First-principles data

WBr₅(a) → WBr₄(a) + Br(a) on Si-terminated t-WSi₂(112) predosed to a coverage of 7.2 H atoms/nm², 1.24 nm² cell
functional: harmonic transition-state theory on optB88-vdW//rev-vdW-DF2
remark: the same calculation in rev-vdW-DF2 missed its lab check on clean surfaces' barriers; the layer rearranges into a higher form than its reference, and a lower one may exist; may be too fast, as any rise to the separated fragments isn't counted
log10 of the rate constant of the forward reaction in s⁻¹ at 200 °C: 11.8
log10 of the rate constant of the forward reaction in s⁻¹ at 300 °C: 11.9
log10 of the rate constant of the forward reaction in s⁻¹ at 400 °C: 12.0

a-Si₃N₄ with F and NH after structural rearrangement, one impact of a neutral 5 eV O atom, at the instant of maximum force on the projectile, normal incidence onto a 0 K slab, aimed 0.1 Å from the highest Si, flight line 0.69 Å from F (0.6 Å above the top) and 0.10 Å from Si (0.8 Å below the top)
functional: PBEsol on r2SCAN geometries
remark: not checked against measurements; one trajectory, not a mean; a learned potential made the glass
P.E. w.r.t. the resting slab and a non-interacting projectile: 0.99 eV

amorphous In-Ga-Zn oxide (In:Ga:Zn = 1:2:1), Zn atom (bonded to 5 O at 1.96 to 2.39 Å), defect-free, quenched sample 5
functional: HSE06 on r2SCAN geometries
remark: such values missed their lab check; a learned potential made the glass
QCC C_Q for Zn-67: -18.5 MHz

AlH(CH₃)₂ + TiCl₄ → AlH(CH₃)Cl + Ti(CH₃)Cl₃ (gas-phase ligand exchange)
functional: CCSD(T)//ωB97X-D3(BJ)
remark: not checked against measurements
ΔH_rxn at 298 K: -13.9 kJ/mol

CH₃CH₂I adsorbed on Mo(110) in the presence of 1.7 preadsorbed ethylbenzene molecules per nm², 1.75 nm² cell, PhEt: ethylbenzene
functional: optB88-vdW//rev-vdW-DF2
remark: the same calculation in rev-vdW-DF2 missed its lab check on clean surfaces; the search may have missed a lower arrangement of the layer; the clean surface's cell may differ in width
coverage-induced change in adsorption energy from the clean surface (positive if weaker): 0.07 eV

homogeneous gas-phase protolytic reaction between Ti(CH₃)Cl₃ and HI producing Ti(CH₃)Cl₂I and HCl
functional: ωB97X-D3(BJ)
activation entropy at 298 K and 1 bar relative to the separated reactants on the singlet surface: -136.6 J/(mol K)
zero-point energy correction to the activation enthalpy from separated reactants (singlet pathway): -1.0 kJ/mol

a shorted capacitor of tetragonal (P4mm) KNbO3 (001) between Ru-ended RuAl(001) electrodes, 16 cation planes thick, ending in NbO2 below and KO above, CsCl-type RuAl strained to fit the film, abrupt single-domain model
functional: LDA on r2SCAN+rVV10 geometries
remark: not checked against measurements; the electrode is strained by up to 5.8%; sensitive to the k-mesh; carriers spilled into the film in r2SCAN+rVV10, so barriers and fields reflect a pinned band edge, not the interface
difference in average electron barrier height of the two interfaces (polarization up minus down): 0.18 eV

reaction 3 MoO2Br2(g) + 12 SiH3Cl(g) → MoSi2(s) + 2 MoOBr3(g) + 6 SiCl2(g) + 4 SiO(g) + 18 H2(g)
functional: optB88-vdW//rev-vdW-DF2
remark: this method missed its lab check, putting depositions too far uphill
ΔE_el for the reaction: 12.32 eV
free energy change of the reaction at 200 °C, 1 bar of each gas: 2.35 eV
free energy change of the reaction at 300 °C, 1 bar of each gas: 0.48 eV
free energy change of the reaction at 400 °C, 1 bar of each gas: -1.40 eV

hydroxylated monoclinic HfO2(-111), with 2.3 terminal OH and 2.3 bridging OH per nm², band of the O-H stretch of hydrogen-bonded OH bonded to Ga and Hf (one mode per cell) at the reacting site after the step O-H* + GaEt3 → O-GaEt2* + C2H6, 1.3 nm² cell
functional: r2SCAN+rVV10
remark: such values missed their lab check in r2SCAN+rVV10; the product may have lower forms
harm. freq.: 3727 cm-1
harmonic vibrational frequency upon H-to-D isotopic substitution: 2712 cm-1

wurtzite-phase ZnO(101̄0) carrying 3.0 terminal OH/nm², 3.0 bridging OH/nm² and 3.0 H₂O/nm², reaction O-H* + GaMe3 → O-GaMe2* + CH4 (first ligand exchange), 1.34 nm² surface cell
functional: transition-state theory on rev-vdW-DF2//r2SCAN+rVV10
remark: r2SCAN+rVV10 missed its lab check on barriers
log₁₀ of the rate of crossing the barrier from the gas, per free site, in s⁻¹, at p = 1 Torr and T = 100 °C: 2.0
log₁₀ of the rate of crossing the barrier from the gas, per free site, in s⁻¹, at p = 1 Torr and T = 200 °C: 1.6
log₁₀ of the rate of crossing the barrier from the gas, per free site, in s⁻¹, at p = 1 Torr and T = 300 °C: 1.4
log₁₀ of the rate of crossing the barrier from the gas, per free site, in s⁻¹, at p = 1 Torr and T = 400 °C: 1.2
log10 of the rate constant in s⁻¹ from the adsorbed state at 100 °C: 5.8
log10 of the rate constant in s⁻¹ from the adsorbed state at 200 °C: 7.3

Si(100)-(2×1), with one Cl on each dimer atom, surface Si atom (bonded to 3 Si, and to C of the adsorbate; 1.8 Å below the adsorbate-free surface's top heavy atom) beside reacted AlHMe2 (split into CH4AlCl (with Cl from the slab, on Cl) and CH3 (on Si)), coverage 0.85 per nm²
functional: r2SCAN+rVV10
remark: other products may be lower
Si-Si bond length (min): 2.37 Å
largest bond length d(Si–Si): 2.44 Å
d(Si–C_ads): 1.87 Å

loss of one Cl atom from adsorbed IrCl₃ to the Ir(111) surface, leaving IrCl₂* and Cl*, at an oxygen precoverage of 9.7 atoms per nm², 1.03 nm² cell
functional: harmonic transition-state theory on optB88-vdW//rev-vdW-DF2
remark: the same calculation in rev-vdW-DF2 missed its lab check on clean surfaces' barriers; the layer rearranges into a higher form than its reference, and a lower one may exist; the search may have missed a lower arrangement of the layer; may be too fast, as any rise to the separated fragments isn't counted
log10 of the rate constant of the forward reaction in s⁻¹ at 200 °C: 8.5
log10 of the rate constant of the forward reaction in s⁻¹ at 300 °C: 9.4
log10 of the rate constant of the forward reaction in s⁻¹ at 400 °C: 10.0
decadic logarithm of the reactive sticking coefficient at 300 °C in the absence of blocking by the layer: 0.0

F-43m InSb host with cadmium incorporated at 6.25% of the indium lattice positions (9.0×10²⁰ cm⁻³), non-SOC calculation, ordered array of charge-neutral dopants, undoped r2SCAN+rVV10 cell parameters
functional: LAK on r2SCAN geometries
remark: the same calculation in HSE06 missed its lab check
theoretical band-gap change ΔE_g for jellium hole doping of the pure host to the same carrier concentration: -0.004 eV
shift of the absorption edge to higher energy in the dopant-free host with the same number of holes in jellium: 0.595 eV
conductivity effective mass of the undoped host with an equal hole concentration in jellium: 0.408 mₑ
unscreened free-carrier plasma energy of the dopant-free host under p-type jellium doping to the same carrier concentration: 1.75 eV

amorphous Ga-Zn oxide (Ga:Zn = 1:1), O atom (bonded to 1 Ga and 2 Zn; 3.12 Å from the defect) at an O vacancy (charge 0; the missing O was bonded to 1 Ga and 2 Zn; nearest metals Ga at 1.5 Å, Zn at 1.6 Å, Zn at 1.7 Å, Zn at 3.5 Å and Zn at 3.6 Å)
functional: DFT-r2SCAN
remark: such values missed their lab check; a learned potential made the glass
¹⁷O quadrupole coupling constant (C_Q): 4.17 MHz
asymmetry parameter η of the electric field gradient tensor: 0.67

hafnium diboride (P6/mmm), AlB₂-type, uniaxial tension along [0001], other stress components relaxed
functional: DFT-r2SCAN
Hf-B bond length (most elongated bond of this type) under a tensile strain of 0%: 2.512 Å
Hf-B bond length (most elongated bond of this type) under a tensile strain of 1%: 2.522 Å
Hf-B bond length (most elongated bond of this type) under a tensile strain of 2.5%: 2.537 Å
Hf-B bond length (most elongated bond of this type) under a tensile strain of 5%: 2.563 Å
Hf-B bond length (most elongated bond of this type) under a tensile strain of 7.5%: 2.590 Å
Hf-B bond length (most elongated bond of this type) under a tensile strain of 10%: 2.618 Å

monoclinic P21/c HfO₂ with 18.8% cation-site Eu doping and 4.69% of O sites vacant for charge compensation, fully relaxed Hf₂₆Eu₆O₆₁ supercell, one special quasi-random structure
functional: DFT-HSE06
remark: not checked against measurements; 4f levels left out
theoretical E_g (counting any defect levels): 5.42 eV

elemental tantalum (Im3̄m), La in solid solution
functional: optB86b-vdW on r2SCAN geometries
remark: the same calculation in r2SCAN missed its lab check on differences between solutes
equilibrium activation enthalpy of vacancy-assisted diffusion, with its most stable site as the zero of energy: 3.28 eV

Ga(CH₃)₃···(CH₃)₃CNH₂ reactant complex on the gas-phase protonolysis pathway to Ga((CH₃)₃CNH)(CH₃)₂ + CH₄, spin multiplicity 1
functional: ωB97M-V//ωB97X-D3(BJ)
remark: not checked against measurements
enthalpy change from the free reactants at 298 K: -81.2 kJ/mol

hydroxyl-covered monoclinic ZrO₂(1̄11) with a bridging OH density of 4.5 × 10¹⁴ cm⁻², F atom (bonded to C, and to Zr of the surface) of intact adsorbed octafluorocyclobutane, coverage 0.75 × 10¹⁴ cm⁻²
functional: PBEsol ΔSCF on r2SCAN+rVV10 geometries
remark: not checked against measurements
F 1s XPS chemical shift referenced to the F atom bonded to C in the free C₄F₈ molecule: -0.88 eV

Ni at the coincidence interface of Rh(111) with two sheets of graphene, one solute atom per 0.81 nm², matched at 13:16 surface cells, rotated by 13.9°, graphene strained by -1.6% and -1.6%
functional: r2SCAN+rVV10
remark: not checked against measurements; an idealized interface, with no sites tried inside the graphene; the host has moments that may be an artifact
free-surface segregation energy from a substitutional site in bulk Rh (negative if bound) (solute on the graphene fracture surface): 3.54 eV

a single Co adatom at an A step (with a square microfacet) of Zr(0001)
functional: DFT-PBEsol
remark: functionals disagree on its spin
energy change for attachment to the step from the lower terrace, relative to the terrace site: -0.833 eV

single F atom inserted into amorphous W₆₄B₂₀N₁₆, single model, transition state limiting the easiest long-range path, neighbours B (1.95 Å), W (2.01 Å), W (2.10 Å), ZPE not included
functional: RPBE on rescaled r2SCAN geometries
remark: not checked against measurements; one hop may have a higher saddle; for H in metallic glasses such barriers are mostly above the measured ones; a learned potential made the glass
energy barrier to permeation per permeating atom measured from gas-phase F₂: 0.97 eV

alpha-Al2O3 (R-3c), Mg on Al's site next to a vacancy of O, net spin 0 μB at charge +1 and 1 μB at charge 0
functional: DFT-HSE06
configuration coordinate displacement ΔQ for the +1/0 transition: 1.82 amu^½ Å
largest atom displacement on changing charge state, +1/0: 0.20 Å

ordered AlSb₀.₁₂₅As₀.₈₇₅ (F4̄3m), Moᵢ defect, alloy with ordered site occupancies
functional: DFT-r2SCAN
Bader charge of the Mo atom in charge state +2: 0.20 e
Bader charge of the Mo atom in charge state +1: -0.14 e
Bader charge of the Mo atom in charge state 0: -0.46 e